DFT results

anatase titanium dioxide, Er incorporated on the Ti sublattice by r2SCAN (remark: this charge state isn't settled) => displacement of the Er atom from the lattice site (charge +1) 0.18 Å